| Crystal | Space group | Method | Remark | net magnetization [μB/atom] |
|---|---|---|---|---|
| C4O2S4 | P21/c | r²SCAN+rVV10 | - | 0.00 |
| AlFeO6Sr2 | P4/mmm | r²SCANh | the magnetic order is undecided | 0.39 |
| scheelite-type O4ScV | I41/a | r²SCANh | - | 0.00 |
| BiCu3Mn4O12 | Im-3 | DFT (r2SCAN) | - | 0.50 |